Simulation summary

Q: What does scalar-relativistic MP2 give for an isolated pair of neutral Sn and Cs atoms (lowest electronic state found, relative to the separate atoms) (remark: not checked against measurements)?
A: The E_int at R = 2.8 Å is -0.551 eV and the E_int at R = 3 Å is -1.136 eV.

Task: estimate the scalar-relativistic PBE0 result for an isolated pair of neutral F and Sc atoms (lowest electronic state found, relative to the separate atoms) (remark: not checked against measurements).
Answer: E_int at R = 1.5 Å -4.306 eV

Q: What does scalar-relativistic PBE0 give for an isolated pair of neutral Ar and Y atoms (lowest electronic state found, relative to the separate atoms) (remark: not checked against measurements)?
A: The E_int at R = 0.25 Å is 7688.4 eV, the E_int at R = 0.3 Å is 5040.9 eV, the E_int at R = 0.35 Å is 3509.5 eV, the E_int at R = 0.4 Å is 2509.7 eV, the E_int at R = 0.45 Å is 1783.9 eV and the E_int at R = 0.5 Å is 1301.7 eV.

Task: estimate the scalar-relativistic CCSD(T) result for a two-atom system of uncharged Kr and Sn in free space (lowest electronic state found, relative to the separate atoms) (remark: not checked against measurements).
Answer: E_int at R = 1.5 Å 33.23 eV, E_int at R = 1.6 Å 23.22 eV, E_int at R = 1.8 Å 11.34 eV, E_int at R = 2 Å 5.537 eV, E_int at R = 2.2 Å 2.677 eV and E_int at R = 2.4 Å 1.258 eV

Q: What does scalar-relativistic LDA give for a two-atom system of uncharged Br and Pb in free space (lowest electronic state found, relative to the separate atoms) (remark: not checked against measurements)?
A: The E_int at R = 0.35 Å is 9797.6 eV, the E_int at R = 0.4 Å is 6770.1 eV, the E_int at R = 0.45 Å is 4772.1 eV, the E_int at R = 0.5 Å is 3399.4 eV, the E_int at R = 0.6 Å is 1834.7 eV and the E_int at R = 0.7 Å is 1070.6 eV.

Task: estimate the scalar-relativistic LDA result for an isolated pair of neutral S and Re atoms (lowest electronic state found, relative to the separate atoms) (remark: not checked against measurements).
Answer: E_int at R = 0.25 Å 11029.9 eV, E_int at R = 0.3 Å 7025.5 eV, E_int at R = 0.35 Å 4698.9 eV, E_int at R = 0.4 Å 3254.1 eV, E_int at R = 0.45 Å 2295.6 eV and E_int at R = 0.5 Å 1647.1 eV

Task: estimate the scalar-relativistic Hartree-Fock result for a two-atom system of uncharged Ti and Cr in free space (lowest electronic state found, relative to the separate atoms) (remark: not checked against measurements).
Answer: E_int at R = 0.2 Å 9949.1 eV, E_int at R = 0.25 Å 6181.8 eV, E_int at R = 0.3 Å 3980.7 eV, E_int at R = 0.35 Å 2661.5 eV, E_int at R = 0.4 Å 1855.2 eV and E_int at R = 0.45 Å 1345.4 eV

Task: estimate the scalar-relativistic ωB97M-V result for a two-atom system of uncharged Li and Al in free space (lowest electronic state found, relative to the separate atoms) (remark: not checked against measurements).
Answer: E_int at R = 0.25 Å 641.9 eV, E_int at R = 0.3 Å 457.8 eV, E_int at R = 0.35 Å 342.8 eV, E_int at R = 0.4 Å 260.2 eV, E_int at R = 0.45 Å 197.6 eV and E_int at R = 0.5 Å 150.5 eV